Calculated properties

1. hydroxylated monoclinic HfO2(001), with 7.6 bridging OH per nm², then modified (OH replaced by F: 0.9 per nm²), recoil ejection of F from the surface, F atom 0.60 Å below the topmost atom, with 2 F-Hf bonds to the surface, recoil along the outward surface normal, 1.06 nm² cell, 0 K: r2SCAN average F-Hf bond length to the surface before the kick 2.13 Å, atoms-in-molecules (AIM) charge on the kicked F before the impulse -0.75 e, average QTAIM charge of the Hf atoms directly bonded to it before the impulse 2.62 e